First-principles data

| Compound | Space group | System | Functional | Calculated energy gap between occupied and unoccupied states [eV] |
|---|---|---|---|---|
| CuSe2O5 | P-1, triclinic | - | r²SCAN+rVV10 | 1.357 |
| ordered In0.5Al0.5P0.5As0.5 | R3m, rhombohedral | neutral As interstitial (As_i), 32-atom supercell | r²SCAN+D3(BJ)-ATM | 0.000 |
| ordered Hf0.5Zr0.5Se2 | P-3m1, trigonal | neutral vacant Se site (VSe) (site 1 of 4), 36-atom supercell | DFT-LDA | 0.000 |
| ordered InAs0.5Sb0.5 | P3m1, trigonal | - | HSEsol | 0.189 |